First-principles data

According to r²SCAN, an O atom (bonded to 4 Zn at 1.90 to 2.03 Å) in a-InGaZnO4 (low density, 4.75 g/cc) (defect-free, quenched sample 6) (remark: such values missed their lab check; a learned potential made the glass) has a quadrupole coupling C_Q of ¹⁷O of 1.84 MHz and a field-gradient asymmetry η of 0.10.

At the RPBE//r²SCAN+rVV10 level, the reaction BH3(g) → BH2* + H* (dissociative adsorption) at the two atoms of one dimer (bare Si and bare Si) on clean Ge(001)-2×1, with its top layer of Si (2.56 nm² cell) (remark: r2SCAN+rVV10 missed its lab check on barriers; a higher saddle may lie on the way; the saddle covers only a later part of the step) shows an activation barrier (from the start of the path) of 0.07 eV, a transition-state energy (relative to the separated reactants) of -1.54 eV and a reverse barrier of 0.04 eV.

At the r²SCAN-D4//PBE0-D3(BJ) level, the gas-phase reaction Ni(acac)2 → Ni(acac)(CH3) + CH3C(O)CHCO (acac: acetylacetonate) (remark: not checked against measurements; the program warned about an electronic state; a ground state's spin is unsure) shows a reaction enthalpy at 298 K of 298.6 kJ/mol.

According to PBEsol on rescaled r²SCAN geometries, an unsupported nanowire of diameter 1.72 nm with its axis along [001], made of CuAl2 (copper dialuminide) (I4/mcm, no. 140) (78 atoms per repeat, as Al52Cu26, 300 K, current along the wire) (remark: not checked against measurements; the k-mesh may miscount a channel) has a ballistic conductance of 13.9 G₀, a ballistic conductance per cross-sectional area of 0.460 ×10¹⁵ S/m², a ratio to the bulk's ballistic conductance per area of 0.402 and a ratio to the bulk's conductivity (at the same constant relaxation time) of 0.181.

According to B3LYP-D4/C-PCM, the first transition state in the aqueous cleavage of the In-O bond of In(OH)2(H2O)-OZn(OH)(H2O)2 (a cluster model of an oxide of In, Ga, Zn or Sn, such as IGZO or ITO) by HF2⁻ (3 further explicit waters, etchant at 1 mol/L, a path on which the metal first binds the new group; at this point: In-F forms) has a In-O distance (bond to the leaving group) of 2.120 Å, a magnitude of the imaginary frequency of 56 cm-1, a In-F distance (forming bond) of 3.108 Å and an angle between the forming bond and the bond to the leaving group of 157 degrees.

At the r²SCAN-D4//ωB97X-D3(BJ) level, the gas-phase dissociative electron attachment e⁻ + MeCHO → CH2CHO + H⁻ (parent molecule: acetaldehyde) (remark: not checked against measurements) shows a thermochemical threshold energy at 0 K of 3.13 eV.

At the r²SCAN+rVV10 level, the reaction HCl(g) → Cl(surface) + 1/2 H2(g) on GaAs(110) surface carrying 13.3 adsorbed chlorine atoms per nm², with no adsorbates beforehand (1.35 nm² cell) (remark: this method missed its lab check on metals; a rebuilt layer, which a real surface needn't reach) shows a mean reaction energy (from zero up to this coverage) of -0.64 eV.

At the RPBE level, a 6-atom Al cluster on TiN(111) capped by 1 ML O occupying the N sites of the following layer (lowest form found, unreacted with the surface) (remark: the same calculation in r2SCAN+rVV10 missed its lab check; a larger cell may hold a lower, longer shape; an idealized termination) shows a binding energy per atom against isolated adatoms (positive if bound) of -0.16 eV, an energy to detach one atom as an isolated adatom of -0.32 eV, an energy per atom relative to the bulk metal of 0.32 eV, a binding energy per atom against free atoms (positive if bound) of 2.84 eV, an energy to split into adsorbed clusters of 4 and 2 atoms of -0.56 eV and an energy to split into adsorbed clusters of 3 and 3 atoms of -0.07 eV.

At the r²SCAN + defect scattering theory level, interstitial Si in RhSi (Pnma) (remark: not checked against measurements; only the initial slope, as a whole at.% may add far less; may not be converged with the cell's size; may depend on the cell's size) shows a residual resistivity in the dilute limit (averaged over directions) of 197 μΩ cm per at.%, a residual resistivity in the dilute limit (along a) of 406 μΩ cm per at.%, a residual resistivity in the dilute limit (along b) of 60.6 μΩ cm per at.% and a residual resistivity in the dilute limit (along c) of 125 μΩ cm per at.%.

According to HISS, interstitial fluorine in amorphous indium zinc oxide (In:Zn = 2:1) (at a site where it rests at charge -1 as a fluoride ion, with F bonded to Zn at 2.05 Å, In at 2.25 Å, Zn at 2.34 Å, Fermi level at the conduction band minimum, against ½F2) (remark: a learned potential made the glass; not checked against measurements; one site in one model) has a formation energy (charge -1) of -3.59 eV.

At the optB88-vdW//r²SCAN+rVV10 level, the reaction O-H* + HfCp2Cl2 → O-Hf(C5H5)2Cl* + HCl (HfCp2Cl2 = dichlorobis(cyclopentadienyl)hafnium) at a full inhibitor layer of (dimethylamino)trimethylsilane (bound by SiMe3(NMe2) + H* → SiC3H9* + C2H7N; 2.8 per nm²) on amorphous SiO2 with 4.1 OH per nm² (1.45 nm² cell) (remark: not checked against measurements; a higher saddle may lie on the way; one patch of a glass that a learned potential made; the slab has a lower form) shows a transition-state energy (relative to the separated reactants) of 2.36 eV, an activation barrier (from the adsorbed state) of 3.20 eV and a shift of the transition-state energy by the inhibitor (inhibited less uninhibited surface, each at its best site) of 2.89 eV.

At the CCSD(T)//ωB97X-D3(BJ) level, SiH2⁻ formation from gaseous SiH2(PH3) by electron-induced dipolar dissociation with loss of PH3⁺ (remark: not checked against measurements) shows a thermochemical threshold energy at 0 K of 9.68 eV.

According to PBEsol, a substitutional chromium impurity in Ir (iridium) (remark: this method missed its lab check) has a change in formation energy at a hydrostatic volume change of -1.5% of -98 meV, a change in formation energy at -2% biaxial strain in the (111) plane of -216 meV, a change in formation energy at -1% strain under uniaxial stress along [100] of -29 meV and a change in formation energy at +1% strain under uniaxial stress along [100] of 25 meV.

According to HSE06, a manganese interstitial in Si (silicon) (charge +2, spin 5/2, about Td symmetry, nucleus: Mn with 10 Si at 2.48 to 2.77 Å, part of the defect and with the most spin) (remark: transition-metal guests' couplings missed their lab check; the orbital term is left out, and may be large) has an isotropic ⁵⁵Mn hyperfine coupling a of -92.4 MHz and an axial ⁵⁵Mn hyperfine coupling b (A∥ = a + 2b) of 0.00 MHz.

According to LDA, Sr4Ti3O10 in the Ruddlesden-Popper structure with aluminum and niobium dopants on titanium sites (1 Al and 1 Nb in 2 formula units) (lowest arrangement found, stress-free, space group C2/m, the ideal Ruddlesden-Popper cell's axes a ≤ b, single domain at 0 K and fixed strain) (remark: the same calculation in r2SCAN+rVV10 missed its lab check; its symmetry isn't settled) has a mean static permittivity of 57.5, a static permittivity along a of 73.2, a static permittivity along b of 73.5 and a static permittivity along c of 25.7.

According to HSE06 on r²SCAN geometries, a Zn atom (bonded to 4 O; 3.70 Å from the defect) at interstitial H (charge -1; as H on metal; nearest metals Zn at 1.8 Å, In at 1.9 Å, In at 2.8 Å, Zn at 3.1 Å and Ga at 3.3 Å) in amorphous In-Ga-Zn oxide (In:Ga:Zn = 3:1:2) (remark: such values missed their lab check; a learned potential made the glass; usually not the lowest form at this charge) has a quadrupole coupling C_Q of ⁶⁷Zn of -27.6 MHz.

According to r²SCAN-D4//ωB97X-D3(BJ), gaseous NiHI (name: hydridoiodonickel) (remark: the singlet is spin-contaminated, so the true gap may differ much; an electronic state is unsure) has an electronic energy of the singlet relative to the triplet of 0.43 eV.

At the PBEsol on HSE06 geometries level, an oxygen-site vacancy complexed with a germanium dopant on an aluminum site in α-aluminum oxide (R-3c, no. 167) (charge -2, spin 1/2, about C1 symmetry, nucleus: O with 4 Al at 1.84 to 2.19 Å, 3.3 Å from the atom with the most spin) shows an isotropic ¹⁷O hyperfine coupling a of -45.7 MHz, an axial ¹⁷O hyperfine coupling b (A∥ = a + 2b) of -4.59 MHz, a quadrupole coupling eQVzz/h of ¹⁷O of 2.12 MHz and a net spin on the atom (in its Voronoi cell) of 0.043 electrons.

According to r²SCAN, Cl on O's site in amorphous In-Ga-Zn oxide (In:Ga:Zn = 3:2:1) (charge +1, as a chloride ion, with Cl bonded to Ga at 2.34 Å, In at 2.48 Å) (remark: a learned potential made the glass) has a highest harmonic wavenumber of the defect's atoms, with the host held of 262 cm-1 and a Bader charge of that Cl of -0.60 e.

At the harmonic transition-state theory on RPBE//rev-vdW-DF2 level, loss of one H atom from adsorbed CH2NH2 to the surface, forming CHNH2* and H*, on Si-terminated TiSi2 (C54) (111) shows a log10 of the forward rate constant in s⁻¹ (200 °C) of 1.5, a log10 of the forward rate constant in s⁻¹ (300 °C) of 3.5, a log10 of the forward rate constant in s⁻¹ (400 °C) of 4.9 and a log10 of the backward rate constant in s⁻¹ (300 °C, per site at unit coverages) of 6.8.

At the HSE06 on r²SCAN+rVV10 geometries level, the 180° domain wall on (010) in polar orthorhombic (Pca21) Hf0.5Zr0.5O2 (with the tetragonal pattern reversed and the polar layers in register, which is locally Pbca, cations ordered in planes that alternate along c, at +2% biaxial strain across the polar axis) (remark: not checked against measurements) shows a wall energy of 47.2 mJ/m² and a barrier for the whole wall to move one step (with oxygen crossing the cation plane) of 277.5 mJ/m².

According to r²SCAN-D4//ωB97X-D3(BJ), PbF2 → PbF + F (gas phase) (remark: not checked against measurements) has a bond dissociation energy at 0 K of 4.49 eV.

At the PBEsol on r²SCAN geometries level, slip on (100) with slip vector [001] in CoAl (cobalt aluminide) (Pm-3m, no. 221) (remark: not checked against measurements) shows a unstable stacking fault energy (relaxed only along the normal) of 2276 mJ/m².

At the RPBE//r²SCAN+rVV10 level, the ligand transfer F* + HCl → Cl* + HF, which hands Cl to a top Ga atom (originally bonded to 5 F) on GaF3(01-12) at its fivefold site (2.01 nm² cell) (remark: not checked against measurements; the ligand ends on another atom) shows a reaction energy (from the separated reactants to the separated products) of -0.12 eV.

According to r²SCAN+rVV10//rev-vdW-DF2, loss of iodine to the surface, cyclo[CH(SiI)CHCHCHCH]* → cyclo[CH(Si)CHCHCHCH]* + I*, on Ni-terminated δ-Ni2Si(100) (axes b < a < c) (remark: the same calculation in rev-vdW-DF2 missed its lab check) has an activation barrier from the adsorbed reactant of 0.20 eV.

At the r²SCAN level, an extra Zn atom in densified amorphous SiO2 (charge 0, mean over cells' lowest sites) (remark: this method missed its lab check; the glass is a bond-switching model) shows a distance from Zn to its nearest atom of 2.47 Å.

According to r²SCAN, an extra Mo atom in amorphous Ta2O5 (charge +5, mean over cells) (remark: a learned potential made the glass) has a Bader charge of Mo (at the start of migration) of 2.61 e, a net spin moment (at the start of migration) of 1 μB, a distance from Mo to its nearest atom (at the start of migration) of 1.74 Å and a strain energy of the glass (at the start of migration) of 11.67 eV.

At the ωB97M-V//ωB97X-D3(BJ) level, the gas-phase ligand exchange Ru(C2H5)Cp(CO)2 + AlCl3 → RuCpCl(CO)2 + Al(C2H5)Cl2 (remark: not checked against measurements) shows a reaction enthalpy at 298 K of 46.1 kJ/mol, a Gibbs energy of reaction at 100 °C and 1 bar of 37.8 kJ/mol, a Gibbs energy of reaction at 200 °C and 1 bar of 36.0 kJ/mol, a Gibbs energy of reaction at 300 °C and 1 bar of 34.3 kJ/mol and a Gibbs energy of reaction at 400 °C and 1 bar of 32.6 kJ/mol.

At the r²SCAN level, Nb at the symmetric Σ7 [-111] tilt grain boundary on the (321) plane in bcc Mo (substituting for Mo 2.9 Å from the boundary plane, one solute atom per 0.93 nm²) (remark: this method missed its lab check) shows a segregation energy from a substitutional site in bulk Mo (negative if bound) of 0.10 eV.

At the r²SCAN+rVV10 level, the reaction H(g) → H(surface) on initially unpassivated copper (110) surface with hydrogen adsorbed to an areal density of 22.3 atoms/nm² (0.72 nm² cell) (remark: this method missed its lab check) shows a mean reaction energy (from zero up to this coverage) of -2.45 eV.

According to r²SCAN with a full core hole, an O atom (neighbours Ga at 1.78 Å (which has 4 O), Ga at 1.78 Å (4 O); 3.63 Å from the defect) at an O vacancy (charge 0; the missing O was bonded to 3 Ga; nearest metals Ga at 1.3 Å, Ga at 1.7 Å, Ga at 2.4 Å, Ga at 3.3 Å and Ga at 3.7 Å) in amorphous-phase Ga2O3 (1 eV broadening, energy scale calibrated to ZnO's measured peak) (remark: not checked against measurements; a learned potential made the glass) has a peak cross-section of the O K-edge absorption (1st of 4 peaks) of 0.91 Mb, a peak cross-section of the O K-edge absorption (2nd of 4 peaks) of 0.82 Mb, a peak cross-section of the O K-edge absorption (3rd of 4 peaks) of 0.65 Mb and a peak cross-section of the O K-edge absorption (4th of 4 peaks) of 0.55 Mb.

According to r²SCAN+rVV10, the reaction [C6H4N3]* + HfCl4 → Cl* + [C6H4N3]HfCl3 at a full inhibitor layer of benzotriazole (bound by benzotriazole + NH2* → C6H4N3* + NH3; 3.4 per nm²) on amorphous Si3N4 with surface densities of 4.3 NH2 and 4.3 NH per nm² (1.16 nm² cell) (remark: not checked against measurements; its edge-sharing tetrahedra may be unusually reactive; one patch of a glass that a learned potential made; the slab has a lower form) has a transition-state energy (relative to the separated reactants) of 1.25 eV, an activation barrier (from the adsorbed state) of 1.90 eV, a reaction energy (from the separated reactants to the adsorbed products) of -0.24 eV and a reaction energy (from the separated reactants to the separated products) of 0.28 eV.